Simulation summary

With DD-PBE0 on HSE06 geometries, we obtain for the C_{Al}–H_{i} pair in sapphire (aluminum oxide) (charge -1, spin 1/2, about C1 symmetry, nucleus: O with 3 Al at 1.75 to 1.83 Å, 2.31 Å from the atom with the most spin) (remark: this charge is never the stable one) a ¹⁷O hyperfine coupling (Axx + Ayy + Azz)/3 of -42.4 MHz, a ¹⁷O anisotropic HFCC A_aniso (A∥ = A_iso + 2A_aniso) of -10.1 MHz, a ¹⁷O CQ of 3.64 MHz and a net unpaired spin inside the atomic Voronoi polyhedron of 0.058 electrons. Calculations on the Sn_{Si}–H_{i} pair in alpha-quartz silica in P3221 (charge 0, spin 1/2, about C1 symmetry, nucleus: O with 2 Si at 1.62 Å, 2.97 Å from the atom with the most spin) with DFT-HSE06 yield a ¹⁷O hyperfine coupling (Axx + Ayy + Azz)/3 of -54.3 MHz, a ¹⁷O anisotropic HFCC A_aniso (A∥ = A_iso + 2A_aniso) of -6.78 MHz, a ¹⁷O CQ of -5.45 MHz, a nuclear quadrupole coupling asymmetry η of 0.28, a net unpaired spin inside the atomic Voronoi polyhedron of 0.077 electrons and an integrated s spin density inside the atomic PAW sphere of 0.006 electrons. Calculations on the point defect V_{O} in ordered Hf0.5Zr0.5O2 in Pc (polar orthorhombic phase, Hf and Zr in alternate (001) planes, charge -1, spin 1/2, on the O site with 2 Hf and 2 Zr at a mean 2.19 Å, about C1 symmetry, nucleus: O with 2 Hf at 2.04 to 2.12 Å and 1 Zr at 2.15 Å, 4.39 Å from the atom with the most spin) with DD-PBE0 on HSE06 geometries yield a ¹⁷O hyperfine coupling (Axx + Ayy + Azz)/3 of -7.17 MHz, a ¹⁷O anisotropic HFCC A_aniso (A∥ = A_iso + 2A_aniso) of -2.03 MHz, a ¹⁷O CQ of 1.38 MHz and a net unpaired spin inside the atomic Voronoi polyhedron of 0.028 electrons. Calculations on the point defect O_{i} in polar orthorhombic hafnia in Pca21 (charge +1, spin 1/2, about C1 symmetry, nucleus: O with 4 Hf at 2.13 to 2.30 Å, 2.54 Å from the atom with the most spin) with DFT-HSE06 (remark: this charge is never the stable one; the electron may be partly the host's own) yield a ¹⁷O hyperfine coupling (Axx + Ayy + Azz)/3 of -3.60 MHz, a ¹⁷O anisotropic HFCC A_aniso (A∥ = A_iso + 2A_aniso) of -2.81 MHz, a ¹⁷O CQ of -1.28 MHz, a nuclear quadrupole coupling asymmetry η of 0.55, a net unpaired spin inside the atomic Voronoi polyhedron of 0.014 electrons and an integrated s spin density inside the atomic PAW sphere of 0.001 electrons. Calculations on the V_{Sr}–H_{i} pair in antiferrodistortive STO (charge 0, spin 1/2, about C1 symmetry, nucleus: O with 2 Ti at 1.88 to 2.09 Å and 2 Sr at 2.67 to 2.68 Å, 2.66 Å from the atom with the most spin) with r2SCAN on HSE06 geometries (remark: this charge is never the stable one; some of the distortion may be the host's own; in a test radical the isotropic part was over 25% off the all-electron value) yield a ¹⁷O hyperfine coupling (Axx + Ayy + Azz)/3 of -13.0 MHz and a ¹⁷O anisotropic HFCC A_aniso (A∥ = A_iso + 2A_aniso) of -13.8 MHz. With DD-PBE0 on HSE06 geometries, we obtain for Hg on Ga's site in InGaZnO4 in P2/m (Ga and Zn ordered in rows, charge 0, spin 1/2, about Cs symmetry, nucleus: O with 1 Ga at 1.93 Å, 2 Zn at 2.07 Å and 1 Hg at 2.18 Å, with the most spin) a ¹⁷O hyperfine coupling (Axx + Ayy + Azz)/3 of -43.1 MHz, a ¹⁷O anisotropic HFCC A_aniso (A∥ = A_iso + 2A_aniso) of -44.4 MHz, a ¹⁷O CQ of -4.37 MHz and a net unpaired spin inside the atomic Voronoi polyhedron of 0.263 electrons. With r2SCAN on HSE06 geometries, we obtain for the point defect V_{Ge} in argutite (germania) (charge -2, spin 1, about Ci symmetry, nucleus: O with 3 Ge at 1.86 to 1.93 Å, 2.55 Å from the atom with the most spin, mean of 2 alike) (remark: in a test radical the isotropic part was over 25% off the all-electron value) a ¹⁷O hyperfine coupling (Axx + Ayy + Azz)/3 of -2.61 MHz and a ¹⁷O anisotropic HFCC A_aniso (A∥ = A_iso + 2A_aniso) of -2.72 MHz. With PBEsol on HSE06 geometries, we obtain for a vacancy of Ga in β-Ga2O3 in C2/m (charge +2, spin 3/2, on the Ga site with 4 O at a mean 1.84 Å, about C1 symmetry, nucleus: O with 1 O at 1.31 Å and 2 Ga at 2.01 to 2.22 Å, 5.48 Å from the atom with the most spin) (remark: a lower, rearranged state exists; the state is in doubt; the ground state is unsure) a ¹⁷O hyperfine coupling (Axx + Ayy + Azz)/3 of -6.18 MHz, a ¹⁷O anisotropic HFCC A_aniso (A∥ = A_iso + 2A_aniso) of -20.1 MHz, a ¹⁷O CQ of -12.6 MHz and a net unpaired spin inside the atomic Voronoi polyhedron of 0.367 electrons. With DFT-HSE06, we obtain for B on Si's site next to O on C's site in 4H-SiC in P63mc (4H polytype, charge 0, spin 1/2, on the hexagonal site of C and the quasi-cubic site of Si, about Cs symmetry, nucleus: O with 3 Si at 1.83 to 1.85 Å, part of the defect, 2.79 Å from the atom with the most spin) a ¹⁷O hyperfine coupling (Axx + Ayy + Azz)/3 of -92.8 MHz, a ¹⁷O anisotropic HFCC A_aniso (A∥ = A_iso + 2A_aniso) of -1.28 MHz, a ¹⁷O CQ of 6.54 MHz, a nuclear quadrupole coupling asymmetry η of 0.06, a net unpaired spin inside the atomic Voronoi polyhedron of 0.028 electrons and an integrated s spin density inside the atomic PAW sphere of 0.009 electrons. With r2SCAN on HSE06 geometries, we obtain for the V_{O}–V_{O} pair in bixbyite yttria (charge +1, spin 1/2, about C2 symmetry, nucleus: O with 4 Y at 2.23 to 2.34 Å, 4.68 Å from the atom with the most spin, mean of 2 alike) (remark: in a test radical the isotropic part was over 25% off the all-electron value) a ¹⁷O hyperfine coupling (Axx + Ayy + Azz)/3 of 6.21 MHz and a ¹⁷O anisotropic HFCC A_aniso (A∥ = A_iso + 2A_aniso) of 1.04 MHz. With DD-PBE0 on HSE06 geometries, we obtain for the N_{O}–H_{i} pair in anatase titanium dioxide in I41/amd (charge +1, spin 1/2, about Cs symmetry, nucleus: O with 3 Ti at 1.94 to 1.96 Å, 2.9 Å from the atom with the most spin, mean of 2 alike) (remark: this charge is never the stable one) a ¹⁷O hyperfine coupling (Axx + Ayy + Azz)/3 of -5.19 MHz, a ¹⁷O anisotropic HFCC A_aniso (A∥ = A_iso + 2A_aniso) of -5.04 MHz, a ¹⁷O CQ of -1.24 MHz and a net unpaired spin inside the atomic Voronoi polyhedron of 0.029 electrons. With r2SCAN on HSE06 geometries, we obtain for the Ga_{Zn}–V_{Zn} pair in zincite (zinc oxide) (charge 0, spin 1/2, about C1 symmetry, nucleus: O with 4 Zn at 1.96 to 1.99 Å, 3.01 Å from the atom with the most spin, the higher in isotropic coupling's size of 2 such) (remark: in a test radical the isotropic part was over 25% off the all-electron value) a ¹⁷O hyperfine coupling (Axx + Ayy + Azz)/3 of -4.77 MHz and a ¹⁷O anisotropic HFCC A_aniso (A∥ = A_iso + 2A_aniso) of -7.28 MHz. With DFT-HSE06, we obtain for the point defect Ti_{Zr} in monoclinic zirconium dioxide (charge -2, spin 1, about C1 symmetry, nucleus: O with 3 Zr at 2.11 to 2.20 Å and 1 Ti at 2.26 Å, 2.26 Å from the atom with the most spin) a ¹⁷O hyperfine coupling (Axx + Ayy + Azz)/3 of 1.96 MHz, a ¹⁷O anisotropic HFCC A_aniso (A∥ = A_iso + 2A_aniso) of -0.87 MHz, a ¹⁷O CQ of -0.62 MHz, a nuclear quadrupole coupling asymmetry η of 0.53, a net unpaired spin inside the atomic Voronoi polyhedron of 0.036 electrons and an integrated s spin density inside the atomic PAW sphere of -0.001 electrons. Calculations on Si on In's site next to interstitial O in bixbyite In2O3 in Ia-3 (charge 0, spin 1/2, on the In site with 6 O at a mean 2.19 Å, about C1 symmetry, nucleus: O with 1 Si at 1.62 Å and 1 In at 2.47 Å, part of the defect, 2.09 Å from the atom with the most spin) with r2SCAN on HSE06 geometries (remark: this charge is never the stable one; in a test radical the isotropic part was over 25% off the all-electron value) yield a ¹⁷O hyperfine coupling (Axx + Ayy + Azz)/3 of -140 MHz and a ¹⁷O anisotropic HFCC A_aniso (A∥ = A_iso + 2A_aniso) of -48.3 MHz. Calculations on the point defect Al_{La} in hexagonal lanthana (charge +1, spin 1/2, about Cs symmetry, nucleus: O with 5 La at 2.67 to 2.80 Å and 4 O at 2.96 to 3.01 Å, with the most spin) with DD-PBE0 on HSE06 geometries yield a ¹⁷O hyperfine coupling (Axx + Ayy + Azz)/3 of -40.1 MHz, a ¹⁷O anisotropic HFCC A_aniso (A∥ = A_iso + 2A_aniso) of -125 MHz, a ¹⁷O CQ of -15.6 MHz and a net unpaired spin inside the atomic Voronoi polyhedron of 0.873 electrons.